First-principles data

Calculations on an O atom (bonded to 2 In and 1 Ga; 3.12 Å from the defect) at interstitial H (charge -1; as a hydroxyl; nearest metals Zn at 2.4 Å, In at 2.7 Å, In at 3.1 Å, Ga at 3.1 Å and Ga at 3.2 Å) in a-InGaZnO (In:Ga:Zn = 4:1:1) with LAK on r²SCAN geometries (remark: such values missed their lab check; a learned potential made the glass; it may ionize in a larger cell; metals trap two of the electrons, and in HSE06 such forms are almost never as stable as charge +1; includes a lasting rearrangement of the glass) yield an oxygen-17 quadrupolar coupling C_Q of 5.63 MHz.
Calculations on the gas-phase protolysis Ir(CH2CHCHCH2)Cp + CH3OH → Ir(CH2CHCHCH2)(CH3O) + CpH with ωB97X-D3(BJ) yield a reaction entropy ΔSr (298 K, 1 bar) of 27.0 J/(mol K) and a ΔZPE of reaction of -3.5 kJ/mol.
With harmonic transition-state theory on rev-vdW-DF2, we obtain for the reaction Ru(dmbd)(CO)3* → Ru(CO)3* + dmbd* on Al-terminated RuAl(100) precovered with 1.9 CH3CH(CH2)CH3 per nm² (1.61 nm² cell, dmbd: 2,3-dimethylbutadiene) (remark: this method missed its lab check on clean surfaces' barriers; any barrier to entering the layer is left out; DFT didn't follow the whole path; may be too fast, as any rise to the separated fragments isn't counted) a decadic logarithm of the reactive sticking coefficient at 300 °C in the absence of blocking by the layer of 0.0.
With DFT (PBEsol), we obtain for substitutional Cu on the Al site at the Al3Sc(111)/Ru(0001) coincidence interface (areal solute density 1/0.87 nm⁻², commensurate 3:13 surface cells, θ = 16.1°, ε(Ru) = 2.7%, 2.7%) (remark: the same calculation in r2SCAN missed its lab check; an idealized interface, with no sites tried inside the Ru; the conductor would break within itself first) a Rice-Wang embrittlement energy per solute atom, signed negative for embrittlers and positive for cohesion enhancers, solute ending up on the Al3Sc fracture surface of 0.32 eV.
Calculations on H interstitial in amorphous In-Ga-Zn-O (In:Ga:Zn = 10:1:1) (number of atoms: 177, sample index: 5) with r²SCAN + transition-state theory (remark: a learned potential made the glass; the activation energy is too high, to judge by measurements) yield an activation energy for defect diffusion (charge +1, 100–400 °C) of 1.09 eV and a log10 of the diffusion pre-exponential factor D0 in cm²/s, charge state +1, 100 to 400 °C of -1.5.
With r²SCAN ΔSCF on r²SCAN+rVV10 geometries, we obtain for a C atom (in C9H17N2Zr; bonded to 3 H and N; C-N 1.46 Å; one of 3 alike) of the adsorbed product of the step O-H* + ZrCp(NMe2)3 → O-Zr(C5H5)(NMe2)2* + HNMe2 on a-HfO2 functionalized with OH at 6.7 groups/nm² (coverage = 0.84/nm2) (remark: its lab check passed, but had no case like this; one small patch, and a learned potential made the glass; the product may have lower forms) a BE(C 1s) relative to E_vac of the surface prior to adsorption (single-line experimental calibration) of 289.67 eV.
Calculations on BeTe (F-43m) (stretched along [100], otherwise unconstrained) with r2SCAN meta-GGA yield a true stress σ at a tensile strain of 15% of 12.4 GPa, a true stress σ at a tensile strain of 17.5% of 14.3 GPa, a true stress σ at a tensile strain of 20% of 16.1 GPa, a true stress σ at a tensile strain of 22.5% of 17.7 GPa, a true stress σ at a tensile strain of 25% of 19.2 GPa and a true stress σ at a tensile strain of 27.5% of 20.5 GPa.
Calculations on dissolved Ag in TiSi2 (Cmcm) (rich limits set by the pure elements or spontaneous vacancies, ignoring other compounds) with PBEsol on r²SCAN geometries (remark: the same calculation in r2SCAN missed its lab check; this route is in doubt) yield an activation energy for Ti-vacancy-mediated diffusion at equilibrium under Ti-rich conditions, referenced to the most stable site of 11.58 eV and an equilibrium activation energy for diffusion by the Ti vacancy mechanism, relative to its most stable site (Si-rich limit) of 6.54 eV.
With HSE06-D3(BJ)//r²SCAN+rVV10 with a ωB97M-V cluster correction, we obtain for the etch step (*Ge)(*GeH)GeF2 → the surface without it + GeF2(g) (GeF2 leaving; once the site has reacted with 1 HF) on H-terminated Ge(110) (one H per surface Ge atom) (1.36 nm² surface cell) (remark: not checked against measurements) a reaction energy with the products still on the surface, before desorption of 0.76 eV.
With r²SCAN molecular dynamics, we obtain for the recoil ejection of F from the surface of initially bare MgO(100), with O replaced by 2 F at 0.7 per nm² (single trajectory, topmost F bonded to 2 Mg atoms of the slab and given 7.186 eV of kinetic energy along the outward normal, 1.41 nm² supercell, T = 0 K) a magnetization integrated over the atomic spheres of the F at 6.42 fs of 0.00 μB, a magnetization integrated over the atomic spheres of the F at 13.35 fs of 0.00 μB, a magnetization integrated over the atomic spheres of the F at 19.68 fs of 0.00 μB, a magnetization integrated over the atomic spheres of the F at 27.95 fs of 0.00 μB and a magnetization integrated over the atomic spheres of the F at 35.35 fs of 0.00 μB.
With r²SCAN+rVV10, we obtain for Cl/1H-WS2 (one Cl atom, free-standing monolayer, one top-side V_S) (at the TS for diffusion through the layer) (remark: bonds of the sheet break open) a largest harmonic wavenumber from the guest-only partial Hessian (sheet frozen) of 410 cm⁻¹, a frozen-sheet ν̃_harm of the 2nd highest guest mode of 182 cm⁻¹ and a 3rd highest harmonic vibrational frequency of the guest (sheet fixed) of 145 cm⁻¹.
With r2SCAN meta-GGA, we obtain for a regular O atom near the interface of SiO2 on 4H-SiC(1-100) (1.2 Å into the amorphous SiO2 from interface 2, total charge +1, reaction: H in a bond of the channel → H on the interface's O) (remark: one path at one site in one model; not checked against measurements) a forward activation energy of 1.37 eV, an Ea,rev of 2.08 eV and an energy difference between final and initial states, E_f − Ei of -0.71 eV.
With r²SCAN ΔSCF, we obtain for an O atom (of a hydroxyl; neighbours Zn at 1.98 Å (which has 4 O), Ga at 2.04 Å (5 O); H at 0.970 Å; 0.97 Å from the defect) at interstitial H (charge -1; as a hydroxyl; nearest metals Zn at 2.4 Å, Zn at 2.4 Å, Zn at 2.5 Å, Ga at 2.6 Å and Zn at 2.8 Å) in non-crystalline Ga-Zn oxide of metal composition Ga:Zn = 1:5 (remark: a learned potential made the glass; metals trap two of the electrons, and in HSE06 such forms are almost never as stable as charge +1; without the cell's charged background, about 0.2 eV higher per unit of positive charge) a ΔBE(O 1s) relative to the O mean in the defect-free film of 1.01 eV.
With ωB97M-V/C-PCM//B3LYP-D4, we obtain for the reaction of Si(OH)F2-OH with HF and H3PO4 in water that cleaves its Si-O bond (associative mechanism, 3 additional explicit waters, preformed etchant complex at 1 mol/L) (remark: this method missed its lab check) a maximum Gibbs energy rise from the reactants or any minimum to a later transition state at 25 °C of 43.5 kJ/mol and a log10 of the Eyring rate constant per bond (s⁻¹) at 25 °C and 1 M preassociated etchant of 5.2.
Calculations on an H atom (neighbours Zn at 1.67 Å (which has 3 O), Zn at 1.82 Å (3 O); nearest O at 2.52 and 2.82 Å) at an O vacancy holding one H (charge 0; as H on metal; the missing O was bonded to 1 Ga and 3 Zn; nearest metals Zn at 1.8 Å, Zn at 1.9 Å, Ga at 1.9 Å, Ga at 2.9 Å and Zn at 3.0 Å) in non-crystalline Ga-Zn oxide of metal composition Ga:Zn = 1:1 with r2SCAN meta-GGA (remark: a learned potential made the glass; it may ionize in a larger cell; this form is never the stable one in HSE06) yield a l = 0 component of the spin population in the atom's PAW augmentation sphere of 0.042 electrons.
With PBEsol ΔSCF on r²SCAN geometries, we obtain for a vacancy of O next to interstitial H in HfSiO4 (I41/amd) (charge +1, atom: Si with 1 H at 1.52 Å and 3 O at 1.61 Å, 1.5 Å from the defect) (remark: such values missed their lab check; the H fills the vacancy; the frozen core may make Si's shifts 10 to 20% too large) a binding-energy shift of the Si 2p photoemission peak from its position in the defect-free material of 0.40 eV.